Crystal	Symmetry	System	Theory	Phonon frequency below which 50% of the heat is carried [cm⁻¹]	Phonon frequency below which 90% of the heat is carried [cm⁻¹]
zinc tantalate (ZnTa2O6)	P321, #150	T/K = 600	r2SCAN meta-GGA	53	186
SnVO(PO4)	P-1, #2	T/K = 600	r2SCAN+U	65	456
ordered TiGe0.125Si0.875	P-1, #2	T/K = 300	r2SCAN meta-GGA	84	187
alpha-PbAlO(BO3)	-	T/K = 300	r2SCAN meta-GGA	51	298
MgScCrS4	Imma	at 300 K	r2SCAN meta-GGA	54	146
ScAsO3	R3m	at 600 K	r2SCAN meta-GGA	52	128
BaPdS2	Cmcm, #63	T/K = 300	r2SCAN+rVV10	55	150
BaLaAgS3	Pnma, #62	T/K = 600	r2SCAN+rVV10	44	117
ordered BaTe0.8Se0.2	Immm, #71	T/K = 300	r2SCAN+rVV10	45	82
Au2InTe3	Cc, #9	T/K = 300	r2SCAN+rVV10	15	48
ordered GeTe0.75Se0.25	R3m, #160	T/K = 300	r2SCAN+rVV10	51	116
strontium metaphosphate (SrP2O6)	P2_1/c, #14	T/K = 600	r2SCAN meta-GGA	80	732
Nd2SiO4Se	Pbcm, #57	T/K = 600	r2SCAN meta-GGA	58	334
PtSeS	C2/m, #12	T/K = 600	r2SCAN+rVV10	63	121
BiNiSbO6	P42nm	at 600 K	r2SCAN+U	68	168
AuInO2	R-3m, #166	T/K = 600	r2SCAN meta-GGA	75	178